Computed values

Formula & Space group & Method & Mean hole mass [mₑ] \\
\hline
rhombohedral Pb$_{2}$SeI$_{2}$ & #166 & r2SCAN+rVV10, averaged at 300 K & 0.439 \\